DFT results

Within HSE06+SOC, holes in alpha-calcium fluoride is found to have a thermopower S with 1e+18 carriers/cm³ at room temperature of 750 μV/K, a thermopower S with 1e+19 carriers/cm³ at room temperature of 552 μV/K, a thermopower S with 1e+20 carriers/cm³ at room temperature of 355 μV/K and a thermopower S with 1e+21 carriers/cm³ at room temperature of 171 μV/K.
SrTiGe2O7 (C2) was studied in r²SCAN, where its refractive index for light polarized along the b axis equals 1.966, its RI for light linearly polarised in the direction θ = 35° (from z), φ = 180° (from x) equals 1.970 and its RI for light linearly polarised in the direction θ = 55° (from z), φ = 0° (from x) equals 2.015.
elpasolite Cs2NaYF6 (Fm-3m) was studied in r²SCAN, where its ΔE_hull equals 0.0 meV per atom, its crystal binding energy relative to isolated atoms equals 4.79 eV/atom and its mass per unit volume equals 4.44 g/cm3.
Within r²SCAN, Pb4ScSb3O13 (R3m) is found to have a calculated minimum direct band gap of 2.49 eV and a calculated band gap with SOC of 1.70 eV.
Holes in CdIn2GeAs4 (I-42m) was studied in HSE06+SOC, where its thermopower S with 1e+18 carriers/cm³ at room temperature equals 388 μV/K, its thermopower S with 1e+19 carriers/cm³ at room temperature equals 217 μV/K, its thermopower S with 1e+20 carriers/cm³ at room temperature equals 96 μV/K and its thermopower S with 1e+21 carriers/cm³ at room temperature equals 38 μV/K.
Within r²SCAN+SOC, conduction electrons in La2YInO6 (P2_1/c) is found to have a thermopower S with 1e+18 carriers/cm³ at room temperature of -427 μV/K, a thermopower S with 1e+19 carriers/cm³ at room temperature of -235 μV/K, a thermopower S with 1e+20 carriers/cm³ at room temperature of -81 μV/K and a thermopower S with 1e+21 carriers/cm³ at room temperature of -33 μV/K.
Within r²SCAN, SrMg2F6 (P-31m) (at 600 K) is found to have a third-order force as a percentage of the second-order force for classical thermal displacements of 27, a Γ_4ph as a percentage of Γ_total for heat-carrying phonons of 15 and a coherence contribution to lattice thermal conductivity in percent of 20.
InGa2Sb3 (Cc) was studied in r²SCAN+rVV10 and r²SCAN (remark: signs depend on the cell's orientation), where its piezoelectric coefficient d31 equals -1.5 pC/N, its piezoelectric coefficient d32 equals -1.6 pC/N, its piezoelectric coefficient d33 equals 3.2 pC/N and its piezoelectric coefficient d35 equals 0.1 pC/N.
SrCaTeSe (R3m) was studied in r²SCAN and r²SCAN+rVV10, where its optical permittivity ε_opt equals 5.35, its ionic permittivity equals 5.45, its RI equals 2.31, its birefringence magnitude equals 0.007, its sub-gap reflectivity R equals 0.157 and its α_e equals 17.6 Å³ per formula unit.
MnTe2O5 (Pbcn) was studied in r²SCAN+U, where its one-dimensional rms displacement of Mn atoms at 0 K equals 0.045 Å, its one-dimensional rms displacement of Te atoms at 0 K equals 0.036 Å and its one-dimensional rms displacement of O atoms at 0 K equals 0.065 Å.
Holes in Ba2(NO3)(OH)3 (P-62m) was studied in HSE06+SOC, where its thermopower S with 1e+18 carriers/cm³ at 600 K equals 734 μV/K, its thermopower S with 1e+19 carriers/cm³ at 600 K equals 536 μV/K, its thermopower S with 1e+20 carriers/cm³ at 600 K equals 344 μV/K and its thermopower S with 1e+21 carriers/cm³ at 600 K equals 185 μV/K.
Within r²SCAN+SOC, electrons in Bi2Ti4O11 (C2/c) is found to have a maximum PF/τ at room temperature of 7.6 ×10¹⁰ W/(m K² s), a maximum PF/τ at 600 K of 15 ×10¹⁰ W/(m K² s) and a maximum PF/τ at 900 K of 19 ×10¹⁰ W/(m K² s).